Simulation summary

Calculations on NbTiWCo (P4mm) with RPA@r2SCAN yield a ΔEf of -0.06 eV per atom.
With SG4, we obtain for Ba8PbGeP2 (P4/mmm, no. 123) (1/1 superlattice) (remark: doubtful: it includes the strain energy of another functional's geometry) a ΔEf of -0.63 eV per atom.
Calculations on a two-dimensional crystal of ErHCl with MS1 (remark: doubtful: it includes the strain energy of another functional's geometry) yield a ΔEf of -1.67 eV per atom.
With SG4, we obtain for intermetallic MgCd2Al (Cmcm, no. 63) (remark: doubtful: it includes the strain energy of another functional's geometry) a ΔEf of 0.02 eV per atom.
Calculations on Cs2Pb2AsP (R3m, no. 160) (2/2 superlattice) with DFT (r2SCAN) yield a ΔEf of -0.43 eV per atom.
Calculations on HfZrTiN (hafnium zirconium titanium nitride) (Cm, no. 8) (1/1 superlattice) with SevenNet-0 (machine-learned potential) yield a ΔEf of -0.98 eV per atom.
Calculations on TaSnS3Se (Pmc21, no. 26) with rev-vdW-DF2 yield a ΔEf of -0.64 eV per atom.
With DFT-PBEsol, we obtain for Ca2MoSeO8 (P2/c, no. 13) (2/2 superlattice) a ΔEf of -2.19 eV per atom.
Calculations on BaSrMgZnSi2 (Pmm2, no. 25) (1/1 superlattice) with PET-OMAD-S (machine-learned potential) yield a ΔEf of -0.39 eV per atom.
With DFT (r2SCAN), we obtain for intermetallic Ta4Nb2Mo3W3 (R-3m, no. 166) (1/1 superlattice) a ΔEf of 0.04 eV per atom.
Calculations on Li2Au2SeS (Amm2, no. 38) (1/1 superlattice) with TM (remark: doubtful: it includes the strain energy of another functional's geometry) yield a ΔEf of -0.54 eV per atom.
With OFR2, we obtain for PdPtSi (palladium platinum silicide) (P63mc, no. 186) (remark: doubtful: it includes the strain energy of another functional's geometry) a ΔEf of -0.67 eV per atom.
With SCAN, we obtain for VMoWSi3C6 (P3m1, no. 156) (1/1 superlattice) (remark: doubtful: it includes the strain energy of another functional's geometry) a ΔEf of 0.16 eV per atom.
Calculations on Mg2SiAl2 (P2/m, no. 10) with DFT-PBEsol yield a ΔEf of 0.05 eV per atom.
With DFT (r2SCAN), we obtain for Ti3In (Pmmn) a ΔEf of -0.19 eV per atom.
Calculations on ordered Mo0.5W0.5Cr5 (Pmma, no. 51) (2/2 superlattice) with DFT-PBEsol yield a ΔEf of 0.06 eV per atom.
Calculations on Ti2Co4IrPt (P4/mmm) (1 + 1 superlattice) with BEEF-vdW yield a ΔEf of -0.43 eV per atom.
With hybrid DFT (HSE06), we obtain for SnGeSeTe (R3m) a ΔEf of -0.22 eV per atom.
Calculations on Ti3Ag3Pt2 (R-3m) (1 + 1 superlattice) with DFT-PBEsol yield a ΔEf of -0.22 eV per atom.
With SevenNet-l3i5 (machine-learned potential), we obtain for MgCdSc4O2 (R-3m) (2 + 2 superlattice) (remark: doubtful: it relaxed to a cell whose proportions differ from the given one's by over 8%) a ΔEf of -1.39 eV per atom.
Calculations on Fe3CuSb4Te4 (Pm, no. 6) with SevenNet-0 (machine-learned potential) (remark: not the ground state; doubtful: it relaxed to a cell whose proportions differ from the given one's by over 8%) yield a ΔEf of 0.13 eV per atom.
Calculations on Sc4BC (Imma, no. 74) (1/1 superlattice) with DFT-PBEsol yield a ΔEf of -0.25 eV per atom.
With r2SCAN+D3(BJ)-ATM, we obtain for Sr4Hg3Ga (Pmm2) a ΔEf of -0.52 eV per atom.
With DFT (LDA), we obtain for Sr3MgSe2S2 (P4mm, no. 99) (2/2 superlattice) (remark: doubtful: it includes the strain energy of another functional's geometry) a ΔEf of -1.90 eV per atom.
With DFT (LDA), we obtain for Sc4As2BiSb (R-3m, no. 166) (1/1 superlattice) (remark: doubtful: it includes the strain energy of another functional's geometry) a ΔEf of -1.16 eV per atom.
Calculations on AuMnS2 (gold manganese sulfide) (P2/c, no. 13) with optPBE-vdW (remark: doubtful: it includes the strain energy of another functional's geometry) yield a ΔEf of -0.44 eV per atom.
Calculations on intermetallic WFePt2 (P4/mmm, no. 123) with AM05 (remark: doubtful: it includes the strain energy of another functional's geometry) yield a ΔEf of -0.22 eV per atom.
With MACE-MPA-0 (machine-learned potential), we obtain for Sc2IrNi (Fm-3m) a ΔEf of -0.79 eV per atom.
With DFT-PBEsol, we obtain for intermetallic Hf4Cr2ZnCd (Pmmm, no. 47) (2/2 superlattice) a ΔEf of -0.01 eV per atom.
With DFT (r2SCAN), we obtain for TiRhCu2Ni2 (Imm2) (1 + 1 superlattice) a ΔEf of -0.23 eV per atom.
With MACE-MPA-0 (machine-learned potential), we obtain for AgCuCdSnSe4 (I-4, no. 82) a ΔEf of -0.36 eV per atom.
Calculations on NiPdB (nickel palladium boride) (P4/nbm, no. 125) (2/2 superlattice) with SOGGA11 yield a ΔEf of -0.11 eV per atom.